Calculated properties

1. hexagonal Ba3Ag3Bi2Sb (P-6m2, hexagonal): HSE06 calculated bandgap energy 0.00 eV